Relaxed structures from a DFT study of an O vacancy near the interface of orthorhombic HfO2(100) on amorphous SiO2

They can include metastable forms and reference structures, such as a clean host or a free molecule. Learned potentials proposed many of the starting structures, and made any amorphous part.

A periodic cell (Hf50O173Si37, charge -1, net moment 1 μB), relaxed in HSE06:
260
Lattice="11.2608 0 0 0.0512 11.2991 0 0 0 25.829" pbc="T T T"
O 9.681 7.996 -0.002
O 6.676 1.217 0.141
O 2.915 5.998 0.118
O 11.138 10.239 0.05
O 4.951 7.645 0.227
O 9.256 1.904 0.306
O 0.374 6.766 0.337
O 7.241 8.894 0.281
O 4.877 4.124 0.394
O 2.432 10.888 0.374
Hf 9.072 4.134 0.925
Hf 2.463 1.758 1.042
Hf 1.136 4.953 1.008
Hf 3.555 9.28 1.075
Hf 11.255 8.578 1.197
Hf 6.719 10.779 1.2
Hf 4.621 5.841 1.309
Hf 10.385 0.611 1.435
Hf 5.73 2.756 1.444
Hf 8.197 7.416 1.385
O 6.569 6.239 1.85
O 8.683 10.736 1.758
O 10.857 3.712 1.86
O 1.865 8.426 1.88
O 7.607 3.32 2.405
O 5.314 9.99 2.381
O 0.898 1.065 2.47
O 1.953 3.314 2.466
O 3.056 5.497 2.539
O 9.883 7.913 2.547
O 8.855 5.6 2.57
O 4.143 7.807 2.65
O 6.418 1.004 2.716
O 10.952 10.188 2.669
O 0.679 6.135 2.949
O 5.274 4.248 2.973
O 7.491 8.583 3.042
O 2.974 10.702 2.973
O 9.733 1.631 3.116
Hf 4.537 0.531 3.509
Hf 0.21 2.828 3.615
Hf 7.05 5.139 3.605
Hf 2.39 7.259 3.592
Hf 9.191 9.666 3.692
Hf 3.422 3.948 3.904
Hf 7.882 1.831 4.002
Hf 10.239 6.295 4.01
Hf 5.623 8.559 3.954
Hf 1.226 10.831 3.976
O 3.402 1.894 4.481
O 10.282 4.236 4.53
O 5.826 6.523 4.501
O 1.232 8.736 4.48
O 8.049 11.075 4.529
O 0.473 1.276 5.031
O 7.257 3.587 5.032
O 9.519 8.082 5.047
O 5.025 10.332 4.998
O 2.752 5.775 5.053
O 1.653 3.524 5.212
O 8.431 5.822 5.207
O 3.912 8.044 5.237
O 10.652 10.336 5.241
O 6.154 1.325 5.307
O 9.101 2.034 5.747
O 4.63 4.211 5.675
O 0.173 6.516 5.716
O 6.907 8.815 5.688
O 2.402 11.017 5.726
Hf 4.539 6.289 6.212
Hf 0.058 8.598 6.234
Hf 6.794 10.869 6.243
Hf 2.266 1.782 6.263
Hf 9.049 4.079 6.268
Hf 10.29 0.628 6.583
Hf 5.814 2.877 6.636
Hf 1.352 5.1 6.607
Hf 8.059 7.407 6.569
Hf 3.626 9.635 6.577
O 6.374 6.201 7.104
O 1.894 8.519 7.119
O 4.091 1.742 7.181
O 10.879 3.963 7.16
O 8.609 10.794 7.163
O 0.792 1.133 7.585
O 3.123 5.638 7.648
O 9.842 7.934 7.619
O 5.373 10.209 7.633
O 7.587 3.433 7.7
O 8.728 5.669 7.814
O 4.245 7.947 7.836
O 10.974 10.173 7.791
O 6.475 1.16 7.95
O 1.964 3.375 7.912
O 0.753 6.235 8.326
O 7.483 8.524 8.331
O 9.715 1.746 8.414
O 5.218 3.954 8.409
O 3.049 10.784 8.356
Hf 2.478 7.395 8.829
Hf 9.171 9.701 8.843
Hf 4.698 0.636 8.918
Hf 0.161 2.873 8.912
Hf 6.904 5.203 8.875
Hf 10.16 6.398 9.146
Hf 1.198 10.787 9.114
Hf 7.877 1.921 9.317
Hf 3.397 4.021 9.315
Hf 5.658 8.674 9.259
O 1.202 8.734 9.636
O 5.665 6.581 9.675
O 10.264 4.335 9.81
O 8.23 11.221 9.946
O 3.504 1.954 9.969
O 0.615 1.22 10.086
O 2.716 5.814 10.223
O 9.552 8.139 10.207
O 5.129 10.436 10.225
O 10.652 10.342 10.322
O 7.258 3.706 10.384
O 8.368 5.955 10.367
O 3.858 8.17 10.515
O 6.147 1.456 10.598
O 1.584 3.532 10.6
O 6.958 8.925 10.945
O 4.619 4.289 11.033
O 11.256 6.547 10.987
O 9.094 2.207 11.129
O 2.246 10.818 11.094
Hf 4.437 6.381 11.405
Hf 0.113 8.639 11.397
Hf 2.151 1.552 11.477
Hf 8.997 4.264 11.458
Hf 9.928 0.415 11.636
Hf 6.696 10.93 11.632
Hf 1.22 5.258 11.815
Hf 8.193 7.538 11.803
Hf 5.882 3.044 12.071
O 6.355 6.332 12.134
O 1.798 8.221 12.278
Hf 3.328 9.469 12.261
O 10.805 3.986 12.487
O 0.267 1.484 12.585
O 8.424 11.055 12.561
O 2.993 5.797 12.794
O 3.448 1.017 12.933
O 9.86 8.162 12.851
O 10.949 10.295 12.893
O 8.755 5.79 12.95
O 5.147 10.362 13.04
O 6.064 1.266 13.099
O 4.599 7.71 13.138
O 1.888 3.275 13.237
O 7.449 3.791 13.194
Si 0.275 2.873 13.381
Si 6.08 7.199 13.542
O 7.267 8.239 13.52
O 4.532 3.419 13.563
Si 4.763 0.515 13.742
O 0.792 5.837 13.744
Si 10.309 9.262 13.977
Si 7.798 5.139 14.106
O 2.72 9.848 14.148
Si 2.269 6.115 14.281
Si 3.156 3.506 14.351
O 6.465 5.985 14.591
O 11.001 2.69 14.845
O 0.315 8.72 14.804
O 2.882 4.883 15.14
Si 1.889 8.916 15.145
O 9.185 9.594 15.094
O 2.534 7.425 15.162
O 4.737 0.67 15.374
O 8.689 4.977 15.444
O 2.849 2.357 15.456
O 0.394 0.309 15.957
Si 11.045 1.779 16.173
Si 4.085 1.822 16.342
O 9.497 7.346 16.423
O 5.049 3.131 16.519
O 9.499 1.578 16.59
Si 9.204 8.937 16.586
Si 9.39 5.76 16.685
O 1.815 9.523 16.67
O 10.79 5.02 17.033
Si 0.586 10.468 17.124
O 0.574 2.646 17.284
O 7.481 3.054 17.317
O 7.781 9.144 17.384
O 10.438 9.668 17.363
Si 6.018 3.556 17.737
O 3.654 1.397 17.855
Si 8.694 2.166 17.853
Si 11.074 3.82 18.096
O 6.067 5.13 18.135
O 8.601 5.542 18.06
O 0.848 0.011 18.476
O 8.094 0.938 18.692
O 9.73 3.102 18.685
Si 7.091 8.892 18.854
O 5.542 2.72 19.032
Si 7.319 5.784 18.971
O 7.311 7.356 19.239
O 5.485 9.05 19.158
Si 4.229 1.832 19.329
O 0.708 4.327 19.312
O 1.362 6.871 19.682
O 7.835 9.896 19.875
Si 8.469 0.048 19.98
O 0.638 9.352 20.024
Si 0.386 10.926 19.96
O 4.661 0.505 20.115
O 10.093 11.207 20.1
O 3.303 2.641 20.403
O 7.465 5.053 20.392
Si 1.199 5.414 20.37
O 3.14 8.699 20.433
Si 1.604 8.21 20.563
Si 4.746 8.771 20.598
O 2.64 5.049 20.965
O 1.051 0.458 21.128
O 5.1 4.326 21.215
O 7.987 0.834 21.274
O 5.27 7.425 21.326
Si 3.594 3.868 21.464
O 0.188 5.527 21.631
Si 4.7 0.163 21.703
Si 6.608 4.597 21.681
O 5.143 9.908 21.683
O 1.071 7.939 22.068
O 7.279 3.241 22.214
O 3.288 0.358 22.402
Si 7.254 1.651 22.418
O 5.739 1.102 22.495
Si 1.724 0.644 22.576
O 6.535 5.746 22.817
Si 0.469 6.616 22.81
Si 5.513 7.005 22.878
O 3.434 3.626 23.062
O 1.476 2.111 23.202
O 4.116 6.691 23.6
O 10.383 6.759 23.671
O 6.22 8.191 23.744
O 1.208 10.88 23.664
O 8.073 1.37 23.78
O 1.651 6.21 23.808
Si 2.583 2.826 24.202
Si 2.856 6.945 24.624
O 3.393 1.728 25.054
O 2.681 8.469 25.121
Si 7.905 2.001 25.241
Si 5.883 8.671 25.234
Si 10.185 6.435 25.268
Si 1.121 11.077 25.252
O 7.558 3.538 25.459
O 1.925 3.55 25.542
O 10.661 4.792 25.52
O 5.194 10.101 25.565
O 0.604 1.242 25.789
O 8.636 5.928 25.811

A periodic cell (Hf50O173Si37, charge -2), relaxed in HSE06:
260
Lattice="11.2608 0 0 0.0512 11.2991 0 0 0 25.829" pbc="T T T"
O 0.632 1.205 0.027
O 9.703 8.016 0.011
O 6.664 1.313 0.148
O 2.961 6.032 0.082
O 11.136 10.202 0.101
O 5.016 7.645 0.192
O 9.252 1.926 0.319
O 0.405 6.767 0.294
O 7.266 8.962 0.268
O 2.454 10.774 0.296
O 4.924 4.142 0.39
Hf 9.054 4.179 0.908
Hf 1.167 4.909 0.888
Hf 3.599 9.162 0.932
Hf 6.623 10.853 1.189
Hf 2.569 1.392 1.34
Hf 4.616 5.83 1.326
Hf 11.26 8.533 1.26
Hf 10.328 0.594 1.432
Hf 8.171 7.465 1.376
Hf 5.639 2.735 1.506
O 8.632 10.759 1.778
O 10.872 3.81 1.866
O 6.562 6.295 1.855
O 1.909 8.527 1.869
O 1.973 3.18 2.422
O 7.546 3.358 2.391
O 5.231 9.985 2.371
O 0.756 1.061 2.52
O 2.94 5.447 2.48
O 8.836 5.625 2.569
O 4.143 7.747 2.617
O 9.816 7.941 2.556
O 6.512 0.974 2.737
O 10.919 10.175 2.697
O 5.236 4.406 2.941
O 0.628 6.325 2.949
O 2.899 11.116 2.884
O 7.452 8.623 3.05
O 9.691 1.698 3.103
Hf 4.62 0.622 3.532
Hf 0.186 2.86 3.585
Hf 7.037 5.181 3.587
Hf 2.369 7.248 3.573
Hf 9.137 9.703 3.684
Hf 3.457 3.829 3.81
Hf 5.591 8.584 3.941
Hf 7.87 1.885 4
Hf 10.204 6.335 4.009
Hf 1.177 10.877 4.003
O 10.267 4.274 4.53
O 5.834 6.566 4.524
O 1.262 8.785 4.481
O 3.4 1.89 4.582
O 8.063 11.126 4.578
O 7.236 3.629 5.033
O 9.502 8.118 5.05
O 5.003 10.356 5
O 0.444 1.314 5.052
O 2.72 5.85 5.075
O 1.637 3.558 5.18
O 8.408 5.856 5.215
O 3.914 8.08 5.232
O 6.126 1.352 5.31
O 10.641 10.365 5.254
O 4.611 4.234 5.654
O 0.14 6.544 5.728
O 6.901 8.857 5.689
O 2.368 11.032 5.737
O 9.086 2.074 5.765
Hf 4.518 6.302 6.178
Hf 0.05 8.621 6.221
Hf 6.78 10.896 6.244
Hf 2.241 1.824 6.269
Hf 9.038 4.112 6.263
Hf 10.265 0.656 6.585
Hf 5.786 2.912 6.628
Hf 1.35 5.128 6.576
Hf 8.036 7.436 6.561
Hf 3.609 9.658 6.568
O 6.352 6.231 7.116
O 1.879 8.536 7.123
O 4.07 1.782 7.214
O 10.866 3.986 7.161
O 8.589 10.827 7.189
O 0.765 1.152 7.6
O 9.825 7.962 7.62
O 5.353 10.235 7.636
O 7.567 3.462 7.701
O 3.115 5.653 7.654
O 8.715 5.695 7.816
O 4.225 7.976 7.846
O 10.959 10.19 7.795
O 1.948 3.4 7.907
O 6.46 1.185 7.953
O 0.743 6.256 8.325
O 7.466 8.55 8.34
O 9.698 1.773 8.428
O 5.205 3.985 8.413
O 3.033 10.811 8.363
Hf 2.463 7.411 8.819
Hf 9.16 9.72 8.84
Hf 4.681 0.659 8.913
Hf 0.147 2.897 8.904
Hf 6.89 5.231 8.866
Hf 10.151 6.422 9.135
Hf 1.18 10.812 9.106
Hf 7.858 1.947 9.31
Hf 3.383 4.048 9.306
Hf 5.639 8.696 9.255
O 1.197 8.756 9.64
O 5.652 6.606 9.687
O 10.253 4.358 9.811
O 3.495 1.977 9.982
O 8.222 11.245 9.963
O 0.608 1.244 10.09
O 2.708 5.836 10.229
O 9.544 8.157 10.21
O 5.121 10.457 10.226
O 10.64 10.364 10.323
O 7.246 3.729 10.386
O 8.357 5.977 10.368
O 3.85 8.193 10.537
O 6.136 1.479 10.603
O 1.572 3.557 10.603
O 4.607 4.306 11.039
O 11.25 6.567 10.985
O 6.948 8.943 10.955
O 9.079 2.229 11.135
O 2.233 10.835 11.102
Hf 4.432 6.399 11.411
Hf 0.105 8.659 11.389
Hf 2.14 1.57 11.475
Hf 8.989 4.283 11.45
Hf 9.906 0.435 11.633
Hf 6.689 10.948 11.627
Hf 1.212 5.279 11.811
Hf 8.183 7.554 11.8
Hf 5.873 3.06 12.064
O 6.351 6.336 12.144
O 1.782 8.239 12.29
Hf 3.313 9.485 12.255
O 10.799 4.005 12.487
O 0.252 1.5 12.585
O 8.411 11.075 12.574
O 2.982 5.812 12.8
O 9.856 8.171 12.849
O 3.43 1.027 12.943
O 10.937 10.312 12.893
O 8.753 5.802 12.951
O 5.134 10.369 13.032
O 6.046 1.279 13.101
O 1.883 3.28 13.246
O 7.443 3.798 13.195
O 4.597 7.709 13.159
Si 0.267 2.89 13.376
O 7.265 8.244 13.528
O 4.529 3.432 13.572
Si 6.08 7.202 13.551
Si 4.749 0.518 13.737
O 0.782 5.845 13.752
Si 10.304 9.272 13.97
Si 7.802 5.142 14.104
O 2.719 9.854 14.159
Si 2.259 6.124 14.286
Si 3.153 3.513 14.357
O 6.477 5.991 14.604
O 10.997 2.705 14.843
O 0.306 8.739 14.811
O 2.875 4.891 15.146
O 9.174 9.585 15.088
O 2.516 7.432 15.176
Si 1.882 8.928 15.153
O 4.723 0.647 15.373
O 8.705 4.96 15.436
O 2.861 2.367 15.472
O 0.405 0.313 15.938
Si 11.069 1.787 16.162
Si 4.085 1.795 16.35
O 9.501 7.329 16.43
O 5.084 3.072 16.547
O 9.531 1.576 16.603
Si 9.202 8.921 16.573
Si 9.405 5.739 16.679
O 1.802 9.536 16.683
O 10.813 5.021 17.044
Si 0.565 10.481 17.12
O 0.611 2.655 17.262
O 7.51 2.973 17.393
O 7.775 9.12 17.366
O 10.422 9.669 17.353
Si 6.04 3.471 17.78
O 3.648 1.357 17.862
Si 8.761 2.124 17.902
O 8.604 5.486 18.039
Si 11.12 3.817 18.098
O 6.072 5.049 18.16
O 0.76 0.067 18.464
O 9.79 3.087 18.708
O 8.25 0.866 18.751
Si 7.112 8.843 18.84
Si 7.332 5.725 18.962
O 5.56 2.615 19.061
O 7.319 7.3 19.197
O 5.514 9.013 19.162
Si 4.223 1.757 19.349
O 0.767 4.306 19.312
O 1.498 6.805 19.696
O 0.809 9.316 19.852
O 7.882 9.815 19.87
Si 0.443 10.868 19.96
Si 8.595 11.245 20.038
O 4.603 0.415 20.136
O 10.151 11.03 20.255
O 3.324 2.584 20.423
O 7.497 5.002 20.383
Si 1.25 5.367 20.403
Si 1.674 8.174 20.54
O 3.22 8.639 20.517
Si 4.825 8.72 20.625
O 1.152 0.366 21.124
O 2.639 4.947 21.07
O 5.129 4.279 21.224
O 8.006 0.72 21.314
O 5.382 7.372 21.319
Si 3.636 3.779 21.518
O 0.18 5.551 21.603
Si 4.717 0.09 21.728
Si 6.647 4.529 21.673
O 5.246 9.86 21.696
O 0.996 7.987 21.997
O 7.328 3.163 22.162
Si 7.275 1.584 22.429
O 3.328 0.208 22.491
O 5.744 1.075 22.477
Si 1.764 0.547 22.607
O 6.615 5.676 22.812
Si 0.456 6.653 22.777
Si 5.604 6.94 22.873
O 3.537 3.462 23.095
O 1.547 2.011 23.224
O 4.196 6.611 23.559
O 1.693 6.26 23.704
O 10.388 6.792 23.661
O 6.302 8.136 23.729
O 1.156 10.824 23.68
O 8.067 1.321 23.804
Si 2.564 2.816 24.264
Si 2.916 6.903 24.545
O 2.774 8.438 24.999
Si 7.913 2.044 25.234
O 1.758 3.818 25.215
Si 5.946 8.679 25.196
O 3.315 1.865 25.327
O 7.666 3.604 25.331
Si 10.173 6.466 25.262
Si 1.093 11.053 25.271
O 10.594 4.826 25.496
O 5.204 10.095 25.481
O 8.601 5.989 25.807

A periodic cell (Hf50O173Si37, charge -2), relaxed in HSE06:
260
Lattice="11.2608 0 0 0.0512 11.2991 0 0 0 25.829" pbc="T T T"
O 11.121 10.252 0.04
O 6.675 1.275 0.133
O 2.906 5.995 0.18
O 4.943 7.629 0.24
O 9.254 1.906 0.31
O 0.362 6.764 0.348
O 7.23 8.91 0.286
O 4.817 4.068 0.446
O 2.412 10.882 0.367
Hf 9.065 4.14 0.922
Hf 2.487 1.734 1.008
Hf 1.11 4.927 0.977
Hf 3.559 9.306 1.121
Hf 11.271 8.593 1.193
Hf 6.691 10.826 1.177
Hf 10.38 0.621 1.449
Hf 4.632 5.821 1.357
Hf 8.207 7.448 1.387
Hf 5.689 2.723 1.533
O 6.591 6.261 1.837
O 8.679 10.74 1.759
O 10.854 3.702 1.851
O 1.866 8.411 1.884
O 1.971 3.304 2.398
O 7.628 3.319 2.402
O 5.337 9.972 2.385
O 0.916 1.065 2.473
O 9.908 7.921 2.545
O 8.874 5.614 2.567
O 6.481 0.968 2.726
O 3.121 5.468 2.653
O 4.15 7.805 2.663
O 10.964 10.196 2.667
O 5.333 4.329 2.949
O 0.695 6.105 2.95
O 2.974 10.642 2.962
O 9.75 1.633 3.129
O 7.515 8.567 3.067
Hf 4.545 0.543 3.444
Hf 0.245 2.84 3.608
Hf 7.082 5.17 3.6
Hf 2.399 7.225 3.596
Hf 9.194 9.68 3.686
Hf 3.542 3.739 3.792
Hf 7.892 1.849 4.002
Hf 10.256 6.302 4.009
Hf 5.631 8.575 3.963
Hf 1.244 10.832 3.979
O 3.295 1.754 4.482
O 10.287 4.23 4.522
O 5.85 6.536 4.52
O 1.223 8.715 4.481
O 8.071 11.088 4.551
O 0.461 1.292 5.037
O 7.263 3.612 5.031
O 9.519 8.097 5.046
O 5.031 10.36 5
O 1.694 3.539 5.183
O 8.448 5.835 5.208
O 2.679 5.925 5.198
O 3.96 8.073 5.246
O 10.66 10.34 5.239
O 6.163 1.35 5.306
O 4.601 4.19 5.63
O 6.915 8.834 5.701
O 9.094 2.043 5.763
O 0.114 6.5 5.751
O 2.347 10.981 5.768
Hf 4.519 6.289 6.189
Hf 0.065 8.594 6.224
Hf 6.788 10.889 6.232
Hf 2.246 1.786 6.265
Hf 9.062 4.088 6.261
Hf 10.285 0.627 6.571
Hf 5.813 2.894 6.624
Hf 1.375 5.107 6.599
Hf 8.059 7.413 6.559
Hf 3.63 9.642 6.57
O 6.371 6.198 7.108
O 1.897 8.509 7.127
O 4.09 1.743 7.169
O 10.881 3.948 7.158
O 8.604 10.802 7.176
O 0.777 1.134 7.592
O 9.836 7.944 7.625
O 5.375 10.218 7.636
O 7.591 3.443 7.701
O 3.155 5.614 7.703
O 8.732 5.676 7.815
O 4.242 7.954 7.845
O 10.974 10.172 7.79
O 6.474 1.172 7.947
O 1.963 3.373 7.911
O 0.761 6.235 8.335
O 7.482 8.523 8.343
O 9.711 1.746 8.427
O 5.223 3.948 8.411
O 3.05 10.792 8.369
Hf 2.479 7.397 8.826
Hf 9.171 9.705 8.835
Hf 4.694 0.646 8.905
Hf 0.157 2.876 8.902
Hf 6.903 5.213 8.863
Hf 10.163 6.407 9.138
Hf 1.194 10.791 9.104
Hf 7.874 1.932 9.306
Hf 3.394 4.043 9.303
Hf 5.656 8.682 9.252
O 1.206 8.738 9.644
O 5.661 6.587 9.683
O 10.264 4.341 9.811
O 3.505 1.96 9.969
O 8.23 11.228 9.957
O 0.62 1.224 10.085
O 2.71 5.827 10.245
O 9.553 8.145 10.213
O 5.135 10.447 10.221
O 10.652 10.348 10.321
O 7.258 3.715 10.387
O 8.368 5.964 10.367
O 3.861 8.181 10.53
O 6.147 1.467 10.597
O 1.583 3.541 10.6
O 4.618 4.297 11.034
O 11.254 6.553 10.992
O 6.955 8.93 10.955
O 9.091 2.216 11.133
O 2.246 10.822 11.099
Hf 4.44 6.389 11.408
Hf 0.113 8.645 11.393
Hf 2.152 1.56 11.465
Hf 8.999 4.271 11.45
Hf 9.919 0.421 11.628
Hf 6.699 10.939 11.622
Hf 1.222 5.264 11.81
Hf 8.192 7.543 11.798
Hf 5.883 3.051 12.056
O 6.359 6.333 12.141
O 1.794 8.229 12.29
Hf 3.326 9.476 12.252
O 10.803 3.991 12.491
O 0.264 1.487 12.583
O 8.423 11.062 12.568
O 2.994 5.799 12.801
O 3.443 1.025 12.935
O 9.859 8.166 12.854
O 10.945 10.303 12.894
O 8.758 5.794 12.952
O 5.144 10.367 13.034
O 6.063 1.273 13.093
O 1.887 3.279 13.236
O 7.447 3.792 13.194
O 4.603 7.709 13.15
Si 0.275 2.875 13.376
Si 6.085 7.2 13.546
O 7.273 8.238 13.529
O 4.534 3.423 13.564
Si 4.762 0.521 13.731
O 0.79 5.839 13.748
Si 10.306 9.268 13.973
Si 7.798 5.139 14.1
O 2.725 9.851 14.153
Si 3.156 3.51 14.345
Si 2.267 6.114 14.282
O 6.469 5.986 14.598
O 11.011 2.689 14.847
O 0.31 8.731 14.809
O 2.879 4.882 15.144
Si 1.889 8.916 15.139
O 9.181 9.593 15.097
O 2.528 7.424 15.166
O 4.742 0.674 15.367
O 8.688 4.972 15.443
O 2.847 2.359 15.453
O 0.394 0.304 15.959
Si 11.049 1.775 16.169
Si 4.087 1.822 16.33
O 9.497 7.339 16.424
O 5.047 3.135 16.516
O 9.5 1.572 16.584
Si 9.201 8.929 16.583
Si 9.389 5.752 16.681
O 1.815 9.515 16.67
O 10.787 5.01 17.034
Si 0.583 10.457 17.12
O 0.57 2.637 17.291
O 7.482 3.05 17.302
O 7.776 9.129 17.387
O 10.433 9.66 17.364
Si 6.021 3.551 17.73
O 3.662 1.387 17.843
Si 8.69 2.157 17.843
Si 11.066 3.812 18.099
O 6.072 5.122 18.14
O 8.603 5.537 18.06
O 0.897 11.291 18.477
O 8.083 0.929 18.679
O 9.72 3.091 18.683
Si 7.084 8.879 18.857
O 5.553 2.705 19.021
Si 7.325 5.774 18.977
O 7.314 7.346 19.248
O 5.478 9.024 19.165
Si 4.237 1.821 19.316
O 0.687 4.322 19.323
O 1.335 6.866 19.684
O 7.821 9.893 19.872
Si 8.455 0.045 19.973
O 0.619 9.339 20.042
Si 0.372 10.913 19.957
O 4.668 0.498 20.106
O 10.079 11.198 20.084
O 3.306 2.638 20.375
O 7.475 5.045 20.398
Si 1.196 5.408 20.375
O 3.13 8.687 20.419
Si 1.595 8.199 20.57
Si 4.734 8.753 20.607
O 2.656 5.051 20.925
O 1.032 0.455 21.116
O 5.106 4.321 21.191
O 7.976 0.832 21.265
O 5.245 7.412 21.349
Si 3.598 3.865 21.437
Si 4.69 0.157 21.697
Si 6.607 4.589 21.683
O 0.215 5.508 21.657
O 5.128 9.901 21.68
O 1.09 7.92 22.079
O 7.269 3.228 22.208
O 3.269 0.359 22.371
Si 7.249 1.64 22.424
O 5.732 1.089 22.492
Si 1.707 0.65 22.563
O 6.527 5.736 22.817
Si 0.49 6.603 22.837
Si 5.499 6.991 22.904
O 3.426 3.62 23.026
O 1.449 2.128 23.151
O 4.115 6.659 23.638
O 10.393 6.761 23.673
O 1.194 10.894 23.655
O 8.072 1.356 23.778
O 1.663 6.199 23.842
O 6.207 8.181 23.758
Si 2.556 2.83 24.165
Si 2.863 6.939 24.678
O 3.349 1.707 24.99
O 2.673 8.465 25.138
Si 7.913 2.03 25.231
Si 1.106 11.085 25.248
Si 10.182 6.45 25.276
Si 5.868 8.662 25.255
O 7.633 3.584 25.376
O 1.911 3.57 25.482
O 10.656 4.795 25.509
O 5.17 10.093 25.56
O 0.606 1.253 25.787
O 8.643 5.95 25.82
O 9.688 8.018 25.817
